First-principles data

r²SCAN run on CaScMg6B4 (P3m1) finished: planar-surface αs = 22 %, −ε1/ε2 at 800 nm = 0.90, optical reflectance for 800 nm light = 83 %, light transmittance τv of a layer of thickness 10 nm under daylight illumination = 30 %, reflectance difference between polarizations at 800 nm = 11 points